DFT results

MnSrCsS₄ [P2₁/m, monoclinic]; r2SCAN+rVV10; m_e* at 6° from a: 0.84 m₀; m_e* along b: 1.0 m₀; conduction-band effective mass at 6° from the normal to the (001) plane: 7.0 m₀